Formula, Case, Method, Remark, Energy relative to adsorbed N [eV]
Co/Si-terminated CoSi(100) with N in a subsurface interstitial position, "the most weakly bound atom of an adsorbed layer of 5.1 N atoms/nm² (4 per cell), with the others left on the surface, most stable site up to 2.15 Å deep", RPBE on rescaled rev-vdW-DF2 geometries, "the same calculation in rev-vdW-DF2 missed its lab check on pure metals; magnetic, but relaxed without spin; reference state: metastable, as a structure with two adatoms bonded lies lower", 0.46
subsurface interstitial N under the stepped Ru(10-15) surface, "the most weakly bound atom of an adsorbed layer of 9.9 N atoms/nm² (10 per cell), with the others left on the surface, most stable site 2.15 to 4.3 Å deep", BEEF-vdW on rescaled rev-vdW-DF2 geometries, "the same calculation in rev-vdW-DF2 missed its lab check on pure metals; reference state: metastable, as a structure with two adatoms bonded lies lower", 1.05